r2SCAN ΔSCF run on InGaZnO₄ in the amorphous phase, Zn atom (neighbours O at 1.92, 1.98 and 2.14 Å; H at 1.64 Å; nearest metal Zn at 2.72 Å; 1.64 Å from the defect) at an O vacancy with one H 4.2 Å away (charge -1; as H on metal; the missing O was bonded to 2 In, 1 Ga and 1 Zn; the metals nearest to the vacant site are In at 1.6 Å, In at 2.0 Å, Zn at 2.2 Å, Ga at 3.3 Å and Ga at 3.4 Å) (remark: not checked against measurements; a learned potential made the glass; metals trap two of the electrons, and in HSE06 such forms are almost never as stable as charge +1; without the cell's charged background, about 0.2 eV higher per unit of positive charge) finished: core-level Zn 2p binding-energy shift (relative to its element's mean in the defect-free film) = 0.11 eV
HSE06 ΔSCF on r2SCAN geometries run on a-In-Zn-O (cation ratio In:Zn = 1:2), Zn atom (neighbours O at 1.87, 1.88 and 1.93 Å; nearest metal Zn at 2.88 Å; 2.32 Å from the defect) at an O vacancy (charge +2; the missing O was bonded to 4 Zn; nearest metals Zn at 2.0 Å, Zn at 2.1 Å, Zn at 2.3 Å, Zn at 2.5 Å and Zn at 3.5 Å) (remark: not checked against measurements; a learned potential made the glass; includes a lasting rearrangement of the glass; without the cell's charged background, about 0.2 eV higher per unit of positive charge) finished: core-level Zn 2p binding-energy shift (relative to its element's mean in the defect-free film) = 0.92 eV